Calculations on a 2D form of SnPb2Ge3Se6 with PBEsol yield a ΔE_mix vs. isostructural 2D SnGeSe2 and 2D PbGeSe2 of -0.062 meV/atom.